DFT results

We ran BEEF-vdW on cubic SiN₂ (110) (Pa-3) (6.3 Å thin film) (remark: doubtful: it includes the strain energy of another functional's geometry) and found that its surface energy γ is 4.32 J/m2.
When Al incorporated on the Ga sublattice in monoclinic In₂GaN₃ (Cc) (1 out of 6) is calculated with RS-DDH, the calculated maximum bandgap in the neighbourhood of the Fermi energy is 1.353 eV and the calculated occupied-unoccupied gap is 1.353 eV.
We ran r2SCAN+rVV10 on orthorhombic CaMgGe (100) (Pnma) (14.8 Å thin film) and found that its surface energy γ is 1.01 J/m2.
When a neutral Pd vacancy (site 2 of 5) in CrPd14Ga (P4/mmm) (32-atom cell, from the pure elements) is calculated with r2SCAN+rVV10, the E_form is 1.46 eV.